Computed values

compound & symmetry & case & method & remark & ideal tensile strength (ITS, first local maximum in true stress) [GPa] & nominal tensile strain at the stress maximum [%] & relative change in theoretical tensile strength σ_th vs. the pure host [%] \\
\hline
elemental ruthenium (Ru) & P6_3/mmc, no. 194 & ordered alloy formed by replacing 1 out of every 16 Ru atoms with Hf, charge-neutral Ru15Hf cell with P-6m2 symmetry, under [0001] uniaxial tensile stress, remaining stresses zero & PBEsol & not checked against measurements; earlier instabilities weren't tested; the pure host has one before its peak & 36.7 & 12.5 & -23.0 \\